| formula | space group | functional | result |
|---|---|---|---|
| In1 S4 Sc2 | Fd-3m, #227 | r2SCAN | rigidity modulus 21 GPa; Young's modulus E 57 GPa |
| In4S3 | Pnnm | r2SCAN | atomic volume 28 Å³/atom |
| H3 In1 O4 Sr2 | R3m, #160 | r2SCAN | calculated density 3.87 g/cm^3; energy above the lowest-energy combination of other phases 99 meV/atom; cohesive energy 4.28 eV atom⁻¹ |
| copper(II) sulfide(331) slab | F-43m, #216 | r2SCAN | surface energy σ 0.6 J/m2 |